Computed values

crystal	space group	system	functional	volume [Å3/atom]
TiCoSi	P6̄2m	+2.4% uniaxial strain along [11-20]	HISS	12
Mg₂Sc₆N	Fm3̄m	-	LDA	20
Y₃AgZn₂	P4/mmm	-	r²SCAN+SOC	23
AuAsO₂	P2₁/m	-	PBEsol	14
caesium hexafluoronickelate(IV)	Fm3̄m	-	PET-OMat-S (machine-learned potential)	21
CoSn	Cmcm	-	PBEsol	16
Sr2Rh3Mg	R-3m	-	PBEsol	20
Ba₂SrS₃	Immm	-	r²SCAN	31
Pb₅Se₇	C2/m	-	SOGGA11	28
Hf2In2N	R-3m	at 8 GPa	PBEsol	17
magnesium germanium diphosphide	Pna2₁	-	r²SCAN	22
NiCo₄	I4/m	-	r²SCAN	11